| crystal | space group | method | remark | magnetization M [μB/atom] |
|---|---|---|---|---|
| tetragonal barium difluoride | P4/nmm | r²SCAN | - | 0.00 |
| MgMn2O3 | P-3m1 | r2SCAN+U | - | 0.00 |
| tetragonal CsNa₂TaP₈ | P4/nnc | r2SCAN+rVV10 | - | 0.00 |
| rhombohedral NaGeB₃ | R-3m | r2SCAN+rVV10 | - | 0.00 |
| tetragonal Sc₂NbSi₂ | P4/mbm | r²SCAN | - | 0.00 |
| Ag2Hg2SiS5 | P-4 | r²SCAN | - | 0.00 |
| rhombohedral Al₃BC | R3m | r²SCAN | - | 0.00 |
| cubic HgZnIn₄Se₈ | F-43m | r2SCAN+rVV10 | - | 0.00 |
| tetragonal Tl₄SrTeSe₂ | I4/mcm | r2SCAN+rVV10 | - | 0.00 |
| hexagonal Cd₃Al₇B₁₂ | P-6m2 | r²SCAN | - | 0.00 |
| Ca23HgSb8(BO3)8 | P-6m2 | r2SCANh | - | 0.00 |
| ZrTeO5 | C2/c | r²SCAN | - | 0.00 |
| triclinic Ag₁₆FeAl₇B₈O₃₂ | P1 | r²SCAN | the magnetic order is undecided | 0.08 |
| antiperovskite La₃InN | - | r²SCAN | - | 0.00 |
| CdPdHf2O7 | Cmcm | r2SCAN+rVV10 | - | 0.00 |
| GdBe2Ge2 | I4/mmm | r²SCAN | - | 0.00 |
| triclinic NiInAlBr₆ | P-1 | r2SCAN+U | the magnetic order is undecided | 0.22 |
| triclinic ordered Ba₀.₄₃₇₅Sr₀.₅₆₂₅O₂ | P1 | r²SCAN | - | 0.00 |
| monoclinic RbThZrP₃ | P2₁/m | HSEsol | - | 0.00 |
| NiCo3O4 | Pm-3m | r2SCAN+U | - | 0.00 |
| cubic TlY₃O₆ | Ia-3 | HSE06 | - | 0.00 |
| Li2Ni7O8 | P-3m1 | r2SCAN+U | the magnetic order is undecided | 0.12 |
| Cs14O3Te2 | R-3m | r2SCAN+rVV10 | - | 0.00 |
| CdAlBS4 | I-4 | r2SCAN+rVV10 | - | 0.00 |
| rhombohedral KYTe₂ | R-3m | HSE06 | - | 0.00 |
| monoclinic TaSbO₅ | P2₁/c | HSE06 | - | 0.00 |
| tetragonal lanthanum orthovanadate | I4₁/a | r2SCAN+U | - | 0.00 |
| monoclinic Ba₂₄RhSb₅I₃₀ | C2/m | HSEsol | - | 0.00 |
| trigonal SrCu₂TiS₄ | P3₁21 | HSE06 | - | 0.00 |
| orthorhombic PrMnNi₄ | Cmmm | r²SCAN | 4f moments left out | 0.81 |
| BaSr2In4Se5 | P-3m1 | r2SCAN+rVV10 | - | 0.00 |
| Ca14YRuO4(O2)14 | I-4m2 | r²SCAN | the magnetic order is undecided | 0.06 |